First-principles data

| Compound | Theory | Remark | Thermodynamic energy threshold E_thr at 0 K [eV] |
|---|---|---|---|
| electron-impact ion-pair formation from gas-phase ZnCl(OSiH3) giving Zn(OSiH3)⁺ and Cl⁻ | PBE0-D3(BJ)//ωB97X-D3(BJ) | not checked against measurements | 9.64 |
| gas-phase dissociative electron attachment e⁻ + GaH3(NHMe2) → GaH3⁻ + HNMe2 | PBE0-D3(BJ)//ωB97X-D3(BJ) | not checked against measurements | 0.69 |